At the PBEsol level, Si: silicon with 1 N and 1 H added, and 3 Si removed, in charge state −2, structure e98441 shows an energy from the start of -0.60 eV.